First-principles data

* clean α-Al2O3(0001) surface, F atom (in F4W; bonded to W; one of 2 alike) of the adsorbed product of the step WF5* → WF4* + F* (earlier: WF6 dissociates at its bond to F), at a coverage of 0.73/nm²: r2SCAN ΔSCF on r2SCAN+rVV10 geometries (remark: not checked against measurements; the product may have lower forms) initial-state part of the F 1s shift (relative to F bonded to W in gaseous WF6) -1.58 eV